near-interface O interstitial in the m-HfO2(001)/a-SiO2 stack, 2.3 Å into the monoclinic HfO2 from interface 2, bonded to 3 Hf at charge 0, bonded to 3 Hf at charge -2 / HISS (remark: one site in one model; a metastable level in HSE06; the defect moves or rebonds away from this site; the same calculation in HSE06 missed its lab check) / defect level (0/-1) measured from the valence band edge of monoclinic HfO2 2.91 eV